Computed values

crystal	space group	theory	remark	formation energy [eV/atom]
RbInSe	Cmcm, No. 63	DFT (r2SCAN)	-	-0.97
CGe2Si7	R3m, No. 160	DFT (LDA)	doubtful: it includes the strain energy of another functional's geometry	0.25
Sc4FeRu3In4	Imm2, No. 44	DFT (r2SCAN)	doubtful: a missing or small moment may come from starting with too little spin, or none	-0.38
SrH4O2BrCl	Cm, No. 8	MS1	-	-1.50
SrAl2As2	P63/mmc, No. 194	DFT (PBEsol)	-	-0.65
InB4NAs4	R3m	DFT (PBEsol)	-	-0.06
ZrTaFeAl3	R3m, No. 160	DFT (PBEsol)	-	-0.38
Zn2Pb3S3Se2	R-3m, No. 166	DFT (LDA)	doubtful: it includes the strain energy of another functional's geometry	-0.50
CrCo3	Pm-3m, No. 221	DFT (r2SCAN)	-	0.32
SnSiGe2	Pm	DFT (LDA)	doubtful: it includes the strain energy of another functional's geometry	0.08
NaSrRhF6	P312, No. 149	DFT (LDA)	-	-2.82
IrCuZnSn	I-4m2, No. 119	optPBE-vdW	-	-0.05
SrMgSn3	I-4m2, No. 119	DFT (PBEsol)	-	-0.36
CaIr2SiGe	I4mm, No. 107	PET-OMAD-S (machine-learned potential)	-	-0.82
BaPdIn2	Cmcm, No. 63	PET-MAD-S 1.6 (machine-learned potential)	-	-0.66
RbAgS	P-6m2	DFT (r2SCAN)	-	-0.78
TaPt6Al	P4/mmm, No. 123	PET-OMat-S (machine-learned potential)	-	-0.73
Rb3K3Hg3Te2Se	Imm2, No. 44	r2SCAN+D4	doubtful: it includes the strain energy of another functional's geometry	-0.89
MoCu3Zn2	P4/mmm, No. 123	PET-OMat-S (machine-learned potential)	-	0.01
Rb2Li2PtO4	C2/m, No. 12	DFT (r2SCAN)	-	-1.45
ordered ZrTe0.75Se1.25	Cm, No. 8	OFR2	doubtful: it includes the strain energy of another functional's geometry	-1.28
ZrAuCl6	P-1, No. 2	HSE06+D3(BJ)	-	-1.26
Ba2PbV6O18	C222, No. 21	MS2	doubtful: it includes the strain energy of another functional's geometry	-2.51
ZrCuAl2	Cmcm	MS2	doubtful: it includes the strain energy of another functional's geometry	-0.43
NaBeP	P63/mmc, No. 194	DFT (PBEsol)	-	-0.45
CaV2O5	Pmmn, No. 59	DFT (r2SCAN)	-	-2.92
Ru3CoNi2	Pmmm, No. 47	optPBE-vdW	-	0.16
MgYAlGe2	P3m1, No. 156	DFT (LDA)	-	-0.51
magnesium hafnate	Cmcm, No. 63	r2SCAN+D3(BJ)	-	-3.31
Mg3Ge2CN6	C2/m, No. 12	PET-OMAD-S (machine-learned potential)	-	-0.22
Ba2ZnO2BrCl	Cm, No. 8	TPSS	doubtful: it includes the strain energy of another functional's geometry	-2.28
In2GaAl2P5	I-4m2, No. 119	BLYP	-	-0.54